{"compound": "low-cristobalite SiO2 (101) facet terminated by single silanols at 4.9/nm²", "system": "O atom (in a molecule with no bond to the surface; bonded to H and O; accepting an H bond from O) of intact adsorbed H2O2, coverage 0.61 × 10¹⁴ cm⁻²", "method": "r2SCAN ΔSCF on r2SCAN+rVV10 geometries", "remark": "its lab check passed, but had no case like this", "initial-state O 1s chemical shift referenced to the substrate signal [eV]": 2.36}
{"compound": "Si(001)-supported HfO2/SiO2 containing La dopants", "system": "O atom (bonded to 2 Si at 1.65 to 1.66 Å with an angle of 140°; 1.7 Å from the defect's centre; at the Si/SiO2 interface at the channel's lower face) at a Si dangling bond (backed by two Si and one O) (charge 0; spin moment 1 μB; 0.4 Å into the Si from the Si/SiO2 interface at the channel's lower face) in a stack", "method": "PBEsol ΔSCF on HSE06 geometries", "remark": "atoms' shifts narrowly missed their lab check; one small model of the interface", "initial-state part of the O 1s shift (relative to the mean line inside the amorphous SiO2 on the channel's upper face without the defect) [eV]": -0.03, "final-state (screening) part of the O 1s shift (relative to the mean line inside the amorphous SiO2 on the channel's upper face without the defect) [eV]": -1.24}
{"compound": "amorphous HfO2 with a surface OH density of 6.7 nm⁻²", "system": "O atom (in Cl4MoO; bonded to Mo) of reacted MoOCl4 (split into Cl3MoO (on O) and Cl (on Hf)), coverage 0.84 × 10¹⁴ cm⁻²", "method": "r2SCAN ΔSCF on r2SCAN+rVV10 geometries", "remark": "not checked against measurements; one small patch, and a learned potential made the glass; other products may be lower", "initial-state contribution to the O 1s core-level shift relative to O bonded to Mo in gas-phase MoOCl4 [eV]": -1.92}
{"compound": "fluorinated wurtzite ZnO(10-10), with 11.9 F per nm²", "system": "O atom (in ClMoO2; bonded to Mo, and to Zn of the surface) of reacted MoO2Cl2 (split into ClMoO2 (on F, O and Zn) and Cl (on Zn)), coverage 0.75 per nm²", "method": "r2SCAN ΔSCF on r2SCAN+rVV10 geometries", "remark": "its lab check passed, but had no case like this; the surface is metastable, as it has a lower form; other products may be lower", "initial-state O 1s chemical shift referenced to the substrate signal [eV]": 0.64}
{"compound": "amorphous Si3N4 with 4.3 NH2 and 4.3 NH per nm²", "system": "O atom (bonded to Ru) of intact adsorbed RuO4, coverage 0.86 per nm²", "method": "r2SCAN ΔSCF on r2SCAN+rVV10 geometries", "remark": "not checked against measurements; one small patch, and a learned potential made the glass; the surface is metastable, as it has a lower form; a bond of the surface opens; about the mean of a spin-split line", "initial-state contribution to the O 1s core-level shift relative to O bonded to Ru in gas-phase RuO4 [eV]": -3.04}
{"compound": "Si(110) with an overlayer of SiO2", "system": "O atom (bonded to 2 Si at 1.61 Å with an angle of 142°; 4.1 Å from the defect's centre; 3.6 Å into the amorphous SiO2 from the interface) at a Si dangling bond (backed by three O) (charge 0; spin moment 1 μB; 4.3 Å into the amorphous SiO2 from the interface) in a stack", "method": "PBEsol ΔSCF on HSE06 geometries", "remark": "atoms' shifts narrowly missed their lab check; one small model of the interface", "initial-state (IS) core-level shift ΔEIS of O 1s, with the mean binding energy inside the defect-free amorphous SiO2 taken as zero [eV]": -0.02, "O 1s CLS, screening part (ref. mean line inside defect-free a-SiO2) [eV]": -0.12}
{"compound": "orthorhombic Hf0.5Zr0.5O2(100) on amorphous SiO2", "system": "O atom (bonded to 2 Zr at 2.01 to 2.20 Å and 1 Hf at 2.11 Å; 3.0 Å from the defect's centre; 1.8 Å into the orthorhombic Hf0.5Zr0.5O2 from the interface) at an O vacancy (charge -1; spin moment 1 μB; 0.3 Å into the orthorhombic Hf0.5Zr0.5O2 from the interface) in a stack", "method": "PBEsol ΔSCF on HSE06 geometries", "remark": "atoms' shifts narrowly missed their lab check; one small model of the interface; the alloy is an ordered stand-in", "initial-state part of the O 1s shift (relative to the mean line inside the orthorhombic Hf0.5Zr0.5O2 without the defect) [eV]": -0.22, "final-state relaxation contribution to the O 1s binding energy shift relative to the average for atoms inside pristine orthorhombic Hf0.5Zr0.5O2 [eV]": -0.02}
{"compound": "Si(100)-p(2×2) (clean, buckled dimers)", "system": "O atom (bonded to C; one of 4 alike) of intact adsorbed Cr(CO)6, coverage 0.85 × 10¹⁴ cm⁻²", "method": "r2SCAN ΔSCF on r2SCAN+rVV10 geometries", "remark": "not checked against measurements", "initial-state contribution to the O 1s core-level shift relative to O bonded to C in gas-phase Cr(CO)6 [eV]": 0.05}
{"compound": "a-HfO2 on a-Al2O3", "system": "O atom (bonded to 4 Hf at 2.11 to 2.59 Å; 4.5 Å from the defect's centre; 3.4 Å into the amorphous HfO2 from the interface) at an O vacancy (charge +1; spin moment 1 μB; 4.1 Å into the amorphous HfO2 from the interface) in a stack", "method": "PBEsol ΔSCF on HSE06 geometries", "remark": "atoms' shifts narrowly missed their lab check; one small model of the interface; includes a wider rearrangement of the stack", "initial-state (IS) core-level shift ΔEIS of O 1s, with the mean binding energy inside the defect-free amorphous HfO2 taken as zero [eV]": 0.05, "O 1s CLS, screening part (ref. mean line inside defect-free a-HfO2) [eV]": -0.15}
{"compound": "Al2O3/Al0.25Ga0.75N(0001) interface", "system": "O atom (bonded to 3 Al at 1.71 to 1.87 Å; 2.7 Å from the defect's centre; 5.2 Å into the amorphous Al2O3 from the interface at the Ga face (0001) of Al0.25Ga0.75N) at an O vacancy (charge +1; spin moment 1 μB; 3.2 Å into the amorphous Al2O3 from the interface at the N face (000-1) of Al0.25Ga0.75N) in a stack", "method": "PBEsol ΔSCF on HSE06 geometries", "remark": "atoms' shifts narrowly missed their lab check; one small model of the interface; the glass has partly ordered", "initial-state (IS) core-level shift ΔEIS of O 1s, with the mean binding energy inside the defect-free amorphous Al2O3 taken as zero [eV]": 0.74, "O 1s CLS, screening part (ref. mean line inside defect-free a-Al2O3) [eV]": 0.07}
{"compound": "bare, unpassivated (100) TiN", "system": "O atom (bonded to C; 6.2 Å above the adsorbate-free surface's top heavy atom) of intact adsorbed Mo(CO)6, coverage 0.86 × 10¹⁴ cm⁻²", "method": "r2SCAN ΔSCF on r2SCAN+rVV10 geometries", "remark": "not checked against measurements", "initial-state part of the O 1s shift (relative to O bonded to C in gaseous hexacarbonylmolybdenum, after adding the adsorbate-free surface's work function) [eV]": -1.43}
{"compound": "bare alpha-Al2O3 (0001)", "system": "O atom (bonded to C, and to Al of the surface) of intact adsorbed acetic acid, coverage 0.73 × 10¹⁴ cm⁻²", "method": "r2SCAN ΔSCF on r2SCAN+rVV10 geometries", "remark": "at best metastable, as a reacted form is lower", "initial-state O 1s chemical shift referenced to the substrate signal [eV]": 3.20}
{"compound": "Ge(100)-p(2×2) (clean, buckled dimers)", "system": "O atom (bonded to Mo, and to Ge of the surface) of intact adsorbed MoO2Cl2, coverage 0.78 × 10¹⁴ cm⁻²", "method": "r2SCAN ΔSCF on r2SCAN+rVV10 geometries", "remark": "not checked against measurements", "initial-state contribution to the O 1s core-level shift relative to O bonded to Mo in gas-phase MoO2Cl2 [eV]": -0.20}
{"compound": "bare, unpassivated (110) RuAl", "system": "O atom (bonded to C; one of 2 alike) of intact adsorbed Cr(CO)6, coverage 1.00 × 10¹⁴ cm⁻²", "method": "r2SCAN ΔSCF on r2SCAN+rVV10 geometries", "remark": "not checked against measurements; at best metastable, as a reacted form is lower", "initial-state contribution to the O 1s core-level shift relative to O bonded to C in gas-phase Cr(CO)6, with the work function of the adsorbate-free surface added [eV]": -0.98}
{"compound": "SiO2 on the polar faces of 4H-SiC (model 3)", "system": "O atom (bonded to 2 Si at 1.60 to 1.67 Å with an angle of 148°; 3.4 Å from the defect's centre; 1.6 Å into the amorphous SiO2 from the interface at the C face (000-1) of 4H-SiC) at interstitial C (charge -1; spin moment 1 μB; 0.4 Å into the amorphous SiO2 from the interface at the C face (000-1) of 4H-SiC) in a stack", "method": "PBEsol ΔSCF on HSE06 geometries", "remark": "atoms' shifts narrowly missed their lab check; one small model of the interface; a lower structure may be missing", "initial-state (IS) core-level shift ΔEIS of O 1s, with the mean binding energy inside the defect-free amorphous SiO2 taken as zero [eV]": -1.08, "O 1s CLS, screening part (ref. mean line inside defect-free a-SiO2) [eV]": -0.73}
{"compound": "hydroxylated (0001) slab of hexagonal La2O3 (OH coverage: 10.0 nm⁻²)", "system": "surface O atom (bonded to 3 La, and to Hf of the adsorbate; 0.9 Å below the adsorbate-free surface's top heavy atom) beside the adsorbed product of the step O-H* + HfCl4 → O-HfCl3* + HCl, coverage 0.83 × 10¹⁴ cm⁻²", "method": "r2SCAN ΔSCF on r2SCAN+rVV10 geometries", "remark": "its lab check passed, but had no case like this; one of several forms of this termination; the surface is metastable, as it has a lower form; the substrate's O line converged slowly; the product may have lower forms", "initial-state O 1s chemical shift referenced to the substrate signal [eV]": 0.66}